Calculated properties

We ran r2SCAN meta-GGA on an extra Mo atom in silicon-rich hydrogenated amorphous silicon nitride (SiN:H) with 13% H (charge +1, mean over cells) (remark: the glass is a bond-switching model) and found that its net spin moment (at the start of migration) is 2 μB, its distance from Mo to its nearest atom (at the start of migration) is 1.85 Å and its strain energy of the glass (at the start of migration) is 2.52 eV.

When interstitial O near the interface of amorphous HfO2 on amorphous InGaZn4O7 (3.3 Å into the amorphous InGaZn4O7 from interface 1, bonded to 1 O + 2 Zn at charge 0, bonded to 1 Hf + 3 Zn at charge -2) is calculated with HSE06 hybrid DFT (remark: one site in one model), the net spin moment (charge state 0) is 0.00 μB, the length of the O atom's shortest bond, to O (charge state 0) is 1.444 Å and the intrinsic atomic orbital (IAO) charge of the O atom (charge state 0) is -0.73 e.

We ran HSE06 hybrid DFT on interstitial H near the interface of SiO2 with the polar 4H-SiC faces, (0001) and (000-1) (0.3 Å into the amorphous SiO2 from interface 2, the C face, (000-1), of 4H-SiC against SiO2, bonded to 1 C + 1 Si at charge +1, bonded to 1 Si at charge -1) (remark: one site in one model) and found that its net spin moment (charge state 0) is 1 μB, its length of the H atom's shortest bond, to C (charge state 0) is 1.085 Å, its intrinsic atomic orbital (IAO) charge of the H atom (charge state 0) is 0.19 e and its largest Hirshfeld spin of one atom, on Si (charge state 0) is 0.64 μB.

When an O vacancy near the interface of SiO2 on Si3N4 (2.6 Å into the amorphous SiO2 from interface 2, at a site bonded to 2 Si) is calculated with HSE06 hybrid DFT (remark: one site in one model), the net spin moment (charge state +2) is 0.00 μB and the shortest distance across the vacancy, Si-Si (charge state +2) is 4.33 Å.

We ran HSE06 hybrid DFT on In on Sn's site beside a vacancy of S in free-standing monolayer 1T-SnS2 (remark: such sites, shapes and spins missed their lab check) and found that its net spin moment (charge +1) is 0.0 μB, its distance from the In atom to its nearest neighbour, S (charge +1) is 2.48 Å, its Bader charge of the In atom (charge +1) is 1.39 e, its net spin moment (charge 0) is 1 μB, its distance from the In atom to its nearest neighbour, S (charge 0) is 2.49 Å and its Bader charge of the In atom (charge 0) is 1.39 e.

We ran HSE06 hybrid DFT on V_O + Se near the interface of a-Al2O3 on a-InGaZnO4 (0.6 angstroms inside the Al2O3 (amorphous) from interface 1) (remark: one site in one model) and found that its net spin moment (charge state +3) is 1 μB, its length of the Se atom's shortest bond, to O (charge state +3) is 1.821 Å, its intrinsic atomic orbital (IAO) charge of the Se atom (charge state +3) is 0.61 e and its largest Hirshfeld spin of one atom, on Se (charge state +3) is 0.59 μB.

When a Ga dangling bond (backed by two As and one O) with added Cl near the interface of Al2O3 on Ga-terminated GaAs(001) (0.5 Å inside GaAs from interface 2, where its bottom cation-terminated (001) surface meets Al2O3) is calculated with HSE06 hybrid DFT (remark: one site in one model), the net spin moment (charge state 0) is 0.00 μB, the length of the Cl atom's shortest bond, to Ga (charge state 0) is 2.219 Å and the intrinsic atomic orbital (IAO) charge of the Cl atom (charge state 0) is -0.23 e.

When H_i near the pseudomorphic Si0.75Ge0.25/Si(001) interface (1.3 Å into Si from interface 1, 2 Si bonds at q = +1, 1 Si bonds at q = -1) is calculated with HSE06 hybrid DFT (remark: one site in one model), the net spin moment (charge state 0) is 1 μB, the length of the H atom's shortest bond, to Si (charge state 0) is 1.631 Å, the intrinsic atomic orbital (IAO) charge of the H atom (charge state 0) is -0.11 e and the largest Hirshfeld spin of one atom, on Si (charge state 0) is 0.18 μB.

When an adatom of Sn on free-standing monolayer SnSe (puckered) is calculated with HSE06 hybrid DFT (remark: such sites, shapes and spins missed their lab check), the net spin moment (charge +2) is 0.0 μB, the net spin moment (charge +1) is 1 μB, the net spin moment (charge 0) is 0.0 μB, the net spin moment (charge -1) is 1 μB and the net spin moment (charge -2) is 0.0 μB.

When an In vacancy with added 2 H near the interface of amorphous HfO2 on amorphous In3GaZn2O8 (3.2 Å into the amorphous In3GaZn2O8 from interface 1) is calculated with HSE06 hybrid DFT (remark: one site in one model), the net spin moment (charge state +2) is 1 μB and the largest Hirshfeld spin of one atom, on O (charge state +2) is 0.55 μB.

When interstitial Zr inside the layer in free-standing monolayer 1T-ZrSe2 is calculated with HSE06 hybrid DFT (remark: the same atoms are lower as another defect; such sites, shapes and spins missed their lab check), the net spin moment (charge +2) is 0.0 μB.

When Zr on W's site beside O on Se's site in free-standing monolayer 2H-WSe2 is calculated with HSE06 hybrid DFT (remark: the spin is unsure; such sites, shapes and spins missed their lab check), the net spin moment (charge +1) is 1 μB.

When Se interstitial inside the layer of free-standing monolayer 1T-PtSe2 is calculated with HSE06 hybrid DFT (remark: the same atoms are lower as another defect; such sites, shapes and spins missed their lab check), the net spin moment (charge +2) is 0.0 μB, the net spin moment (charge +1) is 1 μB and the net spin moment (charge -1) is 1 μB.

When interstitial O near the interface of HfO2/SiO2 on Si(110) (0.7 Å into the amorphous SiO2 from interface 3, the second interface of SiO2 with HfO2, bonded to 1 Hf + 1 O at charge 0, bonded to 3 Hf at charge -2) is calculated with HSE06 hybrid DFT (remark: one site in one model), the net spin moment (charge state 0) is 0.00 μB, the length of the O atom's shortest bond, to O (charge state 0) is 1.462 Å and the intrinsic atomic orbital (IAO) charge of the O atom (charge state 0) is -0.45 e.

We ran HSE06 hybrid DFT on V_O defect in the interface region of a-Al2O3 on a-In3GaZn2O8 (distance to interface 1 = 2.0 Å, in a-Al2O3, nearest neighbors 2 × Al, 1 × In) (remark: one site in one model) and found that its net spin moment (charge state 0) is 0.00 μB and its shortest distance across the vacancy, Al-In (charge state 0) is 3.32 Å.

When interstitial H near the interface of amorphous Al2O3 on β-Ga2O3(-201) (5.3 Å into the amorphous Al2O3 from interface 1, bonded to 1 O at charge +1, bonded to 2 Al at charge -1) is calculated with HSE06 hybrid DFT (remark: one site in one model), the net spin moment (charge state +1) is 0.00 μB, the length of the H atom's shortest bond, to O (charge state +1) is 0.990 Å and the intrinsic atomic orbital (IAO) charge of the H atom (charge state +1) is 0.40 e.

When V_O near the m-HfO2(001)/a-SiO2 interface (distance to interface 1 = 0.6 Å, in a-SiO2, nearest neighbors 1 × Hf, 1 × Si) is calculated with HSE06 hybrid DFT (remark: one site in one model), the net spin moment (charge state +1) is 1 μB, the shortest distance across the vacancy, Si-Hf (charge state +1) is 4.37 Å and the largest Hirshfeld spin of one atom, on Hf (charge state +1) is 0.36 μB.

When hydrogen interstitial near the heterointerface of an amorphous Al2O3 film on amorphous SiO2 (amorphous Al2O3 layer, 4.9 Å away from interface 2, bonded to 1 oxygen when the charge is +1 and to 2 aluminum when it is -1) is calculated with HSE06 hybrid DFT (remark: one site in one model), the net spin moment (charge state +1) is 0.00 μB, the length of the H atom's shortest bond, to O (charge state +1) is 0.985 Å and the intrinsic atomic orbital (IAO) charge of the H atom (charge state +1) is 0.37 e.

We ran HSE06 hybrid DFT on Sn substituting for Ga, with H added, near the a-HfO2/a-InGa3Zn2O8 interface (6.3 angstroms inside the InGa3Zn2O8 (amorphous) from interface 1) (remark: one site in one model) and found that its net spin moment (charge state +2) is 0.00 μB.

We ran HSE06 hybrid DFT on Cu on S's site in free-standing monolayer 2H-MoS2 (remark: such sites, shapes and spins missed their lab check) and found that its net spin moment (charge -1) is 2 μB, its distance from the Cu atom to its nearest neighbour, Mo (charge -1) is 2.62 Å and its Bader charge of the Cu atom (charge -1) is 0.13 e.

We ran HSE06 hybrid DFT on interstitial H near the interface of SiO2 on Si(111) (9.0 Å into the Si from interface 2, bonded to 2 Si at charge +1, bonded to 1 Si at charge -1) (remark: one site in one model) and found that its net spin moment (charge state 0) is 1 μB, its length of the H atom's shortest bond, to Si (charge state 0) is 1.609 Å, its intrinsic atomic orbital (IAO) charge of the H atom (charge state 0) is -0.11 e and its largest Hirshfeld spin of one atom, on Si (charge state 0) is 0.20 μB.

We ran HSE06 hybrid DFT on Ti_S point defect in suspended monolayer 2H-WS2 (remark: such sites, shapes and spins missed their lab check) and found that its net spin moment (charge +1) is 1 μB, its distance from the Ti atom to its nearest neighbour, S (charge +1) is 2.54 Å, its Bader charge of the Ti atom (charge +1) is 1.23 e, its net spin moment (charge 0) is 0.0 μB, its distance from the Ti atom to its nearest neighbour, W (charge 0) is 2.62 Å and its Bader charge of the Ti atom (charge 0) is 1.17 e.

We ran HSE06 hybrid DFT on In-site Fe complexed with added H near the boundary between amorphous Al2O3 and the (001) face of bixbyite In2O3 (in the bixbyite In2O3 region, d = 3.7 Å from interface 1) (remark: one site in one model) and found that its net spin moment (charge state 0) is 4 μB and its largest Hirshfeld spin of one atom, on Fe (charge state 0) is 3.66 μB.

We ran HSE06 hybrid DFT on OH on S's site in free-standing monolayer 1T-ZrS2 (remark: such sites, shapes and spins missed their lab check) and found that its net spin moment (charge +1) is 0.0 μB and its net spin moment (charge -1) is 0.0 μB.